{"formula": "Ba2AuTe2F2", "sg": "P-4m2, no. 115", "case": "point defect V_{Ba}⁰, 28-atom supercell, elemental reference states", "xc": "PBEsol", "ΔEf [eV]": 5.51}
{"formula": "SrNiRuGe2", "sg": "F222", "xc": "SOGGA", "remark": "doubtful: the cell and its end members may not have kept one structure", "mixing energy relative to SrRu2Ge2 and SrNi2Ge2 in the I4/mmm structure [meV atom⁻¹]": -2.678}
{"formula": "HPbSeBr", "sg": "C2/m, no. 12", "case": "point defect S_{Br}, 1 of 6 replaced", "xc": "HSE06", "computed largest spacing between adjacent energy levels near the Fermi level [eV]": 2.227, "computed energy of the lowest unoccupied state relative to the highest occupied state [eV]": 0.000}
{"formula": "Ga6N3P2As", "sg": "Pm", "case": "B substituting for Ga (site 4 of 6), 1 in 12", "xc": "PET-OMat-S (machine-learned potential)", "ΔE_sub [eV]": 0.53}
{"formula": "Nb6WRh", "sg": "I4/mmm, no. 139", "case": "point defect Pt_{Rh}, 1 of 4 replaced", "xc": "r²SCAN+SOC", "DOS within ~0.4 eV of EF [states/eV per atom]": 0.744}
{"formula": "NaSrCuF6", "sg": "P312, no. 149", "case": "point defect Cu_{i}⁰, calculated in a cell of 27 atoms", "xc": "DD-r²SCANH", "remark": "doubtful", "computed largest spacing between adjacent energy levels near the Fermi level [eV]": 4.569}
{"formula": "RbLuO2", "sg": "P63/mmc, no. 194", "case": "point defect V_{Lu}⁰, 32-atom supercell, elemental reference states", "xc": "r²SCAN+D3(BJ)", "ΔEf [eV]": 13.38}
{"formula": "(100) CaRhSi surface", "sg": "P4/nmm, no. 129", "case": "4.1 Å thick film", "xc": "PBEsol+DMFT", "long-time d-shell moment in the paramagnet (maximum over sites) [Bohr magnetons]": 0.064, "largest unscreened (instantaneous) d-shell local moment [Bohr magnetons]": 1.082, "quasiparticle mass enhancement factor m*/mb": 1.040}
{"formula": "(10-10) Ca2YGa6 surface", "sg": "P6/mmm, no. 191", "case": "19.0 Å thick film", "xc": "WC", "work function φ [eV]": 4.07}
{"formula": "(11-20) RuCoCu2Al6 surface", "sg": "P3m1, no. 156", "case": "6.1 Å thick film", "xc": "r2SCAN", "average nearest-neighbor distance [Å]": 2.429, "film thickness measured between the outermost atomic centers [Å]": 4.214, "shortest interatomic distance d_min [Å]": 2.312}
{"formula": "(100) Ta8Pt surface", "sg": "I4/mmm, no. 139", "case": "19.2 Å thick film", "xc": "HSE12s", "work function φ [eV]": 3.90}
{"formula": "Mg5GaSn", "sg": "P4/mmm, no. 123", "case": "point defect Hg_{Ga}, 1 of 8 replaced", "xc": "PBEsol", "remark": "doubtful", "DOS within ~0.4 eV of EF [states/eV per atom]": 0.289}
{"formula": "PtGe2", "case": "(110) film, roughly 11 angstroms thick", "xc": "rMS-RPBEl", "DOS within ~0.2 eV of EF [states/eV per atom]": 0.363}
{"formula": "(010) Cs2Li3At5 surface", "sg": "C2/m, no. 12", "case": "4.8 Å thick film", "xc": "HSEsol", "remark": "doubtful: it includes the strain energy of another functional's geometry", "surface formation energy [J m-2]": 0.11}
{"formula": "ScIBr", "sg": "P21/m, no. 11", "xc": "HSE06+D3(BJ)", "remark": "doubtful: it includes the strain energy of another functional's geometry", "E_form [eV atom⁻¹]": -1.71}
{"formula": "PdPbF6", "sg": "R-3m, no. 166", "case": "point defect H_{i}⁰, 32-atom supercell, elemental reference states", "xc": "MACE-MPA-0 (machine-learned potential)", "ΔEf [eV]": -1.16}